{"formula": "monoclinic O2Zr", "case": "defect pair of Al incorporated on the Zr sublattice and Sc incorporated on the Zr sublattice, charge -1, spin 1/2, about C1 symmetry, nucleus: Zr with 7 O at 2.05 to 2.31 Å, 2.31 Å from the atom with the most spin", "xc": "DFT-HSE06", "remark": "this charge is never the stable one; the isotropic part is numerically unsure by about 3 MHz; the isotropic part lacks core polarization", "a_iso(⁹¹Zr) [MHz]": 9.98}